Computed values

* Sr2CoPt3Si4 in P-4m2: r²SCAN c13 93.77 GPa, c33 166.8 GPa, c44 68.10 GPa, highest spin magnetic moment among all atomic sites 1.227 Bohr magnetons, Poisson's ratio (Voigt–Reuss–Hill average) 0.308, polycrystalline longitudinal elastic wave velocity v_l 4.602 km s⁻¹
* Co4Ga3Sn in R-3m: GGA-PBEsol c13 132.8 GPa, c33 238.0 GPa, c44 68.84 GPa, highest spin magnetic moment among all atomic sites 0.595 Bohr magnetons, Poisson's ratio (Voigt–Reuss–Hill average) 0.330, polycrystalline longitudinal elastic wave velocity v_l 5.361 km s⁻¹
* NbRuCu in I4mm: SG4 c13 158.1 GPa, c33 361.5 GPa, c44 81.39 GPa, Poisson's ratio (Voigt–Reuss–Hill average) 0.371
* VMnCoGe in P4mm: GGA-PBEsol c13 153.2 GPa, c33 433.4 GPa, c44 80.89 GPa, Poisson's ratio (Voigt–Reuss–Hill average) 0.331, polycrystalline longitudinal elastic wave velocity v_l 6.471 km s⁻¹, transverse acoustic velocity v_T in polycrystalline form 3.252 km s⁻¹
* CdGe2 in R-3m, on the lattice of MgGe2: r²SCAN c13 65.74 GPa, c33 122.5 GPa, c44 17.47 GPa, Poisson's ratio (Voigt–Reuss–Hill average) 0.361, polycrystalline longitudinal elastic wave velocity v_l 4.051 km s⁻¹, transverse acoustic velocity v_T in polycrystalline form 1.890 km s⁻¹
* Hf2CoAl3 in P6_3/mmc: GGA-PBEsol c13 80.24 GPa, c33 259.6 GPa, c44 103.2 GPa, highest spin magnetic moment among all atomic sites 0.530 Bohr magnetons, Poisson's ratio (Voigt–Reuss–Hill average) 0.224, polycrystalline longitudinal elastic wave velocity v_l 5.520 km s⁻¹
* CsK2I3 in P-3m1: r²SCAN c13 9.32 GPa, c33 16.59 GPa, c44 9.53 GPa, Poisson's ratio (Voigt–Reuss–Hill average) 0.284, polycrystalline longitudinal elastic wave velocity v_l 2.383 km s⁻¹, transverse acoustic velocity v_T in polycrystalline form 1.308 km s⁻¹
* Fe4IrCoSi2 in P-4m2: GGA-PBEsol c13 221.1 GPa, c33 310.6 GPa, c44 138.3 GPa, highest spin magnetic moment among all atomic sites 2.699 Bohr magnetons, Poisson's ratio (Voigt–Reuss–Hill average) 0.333, polycrystalline longitudinal elastic wave velocity v_l 6.178 km s⁻¹
* LaSb2O4Cl in P4/mmm: r²SCAN c13 33.53 GPa, c33 97.21 GPa, c44 9.71 GPa, Poisson's ratio (Voigt–Reuss–Hill average) 0.327
* In2BAl2P5 in I-4m2: GGA-PBEsol c13 65.87 GPa, c33 142.6 GPa, c44 53.41 GPa, Poisson's ratio (Voigt–Reuss–Hill average) 0.288, H_V (empirical estimate) 6.418 GPa, polycrystalline longitudinal elastic wave velocity v_l 6.221 km s⁻¹
* Al4P3As in R3m: GGA-PBEsol c13 44.62 GPa, c33 159.7 GPa, c44 38.80 GPa, Poisson's ratio (Voigt–Reuss–Hill average) 0.274, H_V (empirical estimate) 6.656 GPa, polycrystalline longitudinal elastic wave velocity v_l 7.217 km s⁻¹
* TePCl in P3m1: r2SCAN+D3(BJ) c13 17.10 GPa, c33 41.20 GPa, c44 15.39 GPa, Poisson's ratio (Voigt–Reuss–Hill average) 0.239
* MgY2 in I4/mmm: HSE c13 29.45 GPa, c33 61.56 GPa, c44 47.19 GPa, Poisson's ratio (Voigt–Reuss–Hill average) 0.191, polycrystalline longitudinal elastic wave velocity v_l 4.819 km s⁻¹, transverse acoustic velocity v_T in polycrystalline form 2.978 km s⁻¹
* MgZn5S4Te2 in R3: GGA-PBEsol c13 38.20 GPa, c33 116.5 GPa, c44 21.29 GPa, Poisson's ratio (Voigt–Reuss–Hill average) 0.318, polycrystalline longitudinal elastic wave velocity v_l 4.662 km s⁻¹, transverse acoustic velocity v_T in polycrystalline form 2.410 km s⁻¹
* NbPt in P4/nmm: r²SCAN c13 164.1 GPa, c33 337.3 GPa, c44 107.1 GPa, Poisson's ratio (Voigt–Reuss–Hill average) 0.357
* Mg3Hg2Te5 in I-4m2: r²SCAN c13 32.98 GPa, c33 47.65 GPa, c44 19.50 GPa, Poisson's ratio (Voigt–Reuss–Hill average) 0.340, polycrystalline longitudinal elastic wave velocity v_l 3.260 km s⁻¹, transverse acoustic velocity v_T in polycrystalline form 1.604 km s⁻¹
* Mo2FePt9 in P4/mmm: GGA-PBEsol (remark: doubtful) c13 228.6 GPa, c33 372.2 GPa, c44 144.6 GPa, highest spin magnetic moment among all atomic sites 3.247 Bohr magnetons, Poisson's ratio (Voigt–Reuss–Hill average) 0.324, polycrystalline longitudinal elastic wave velocity v_l 4.762 km s⁻¹
* Ti2CoCu in I4/mmm: GGA-PBEsol c13 137.3 GPa, c33 182.8 GPa, c44 77.65 GPa, highest spin magnetic moment among all atomic sites 0.340 Bohr magnetons, Poisson's ratio (Voigt–Reuss–Hill average) 0.353, polycrystalline longitudinal elastic wave velocity v_l 5.671 km s⁻¹
* MgSc2Ru in P4/mmm: r²SCAN c13 51.47 GPa, c33 68.70 GPa, c44 53.17 GPa, Poisson's ratio (Voigt–Reuss–Hill average) 0.265, polycrystalline longitudinal elastic wave velocity v_l 5.322 km s⁻¹, transverse acoustic velocity v_T in polycrystalline form 3.012 km s⁻¹
* InGaAl5As7 in R3m: r²SCAN c13 35.85 GPa, c33 147.1 GPa, c44 36.93 GPa, Poisson's ratio (Voigt–Reuss–Hill average) 0.256, H_V (empirical estimate) 6.367 GPa, polycrystalline longitudinal elastic wave velocity v_l 5.505 km s⁻¹
* CaPbTe2 in P4/mmm: r²SCAN c13 11.14 GPa, c33 96.47 GPa, c44 15.34 GPa, Poisson's ratio (Voigt–Reuss–Hill average) 0.249, polycrystalline longitudinal elastic wave velocity v_l 3.471 km s⁻¹, transverse acoustic velocity v_T in polycrystalline form 2.006 km s⁻¹
* TiRu3 in I4/mmm, lattice parameters set to TiAl3 values: r²SCAN c13 97.23 GPa, c33 210.6 GPa, c44 84.00 GPa, Poisson's ratio (Voigt–Reuss–Hill average) 0.328
* CsScTe2 in P6_3/mmc: GGA-PBEsol c13 20.75 GPa, c33 64.29 GPa, c44 21.38 GPa, Poisson's ratio (Voigt–Reuss–Hill average) 0.258, polycrystalline longitudinal elastic wave velocity v_l 3.296 km s⁻¹, transverse acoustic velocity v_T in polycrystalline form 1.883 km s⁻¹
* Ni4Ag5Cu in P4/mmm: GGA-PBEsol c13 142.8 GPa, c33 179.9 GPa, c44 85.86 GPa, highest spin magnetic moment among all atomic sites 0.303 Bohr magnetons, Poisson's ratio (Voigt–Reuss–Hill average) 0.353, polycrystalline longitudinal elastic wave velocity v_l 4.686 km s⁻¹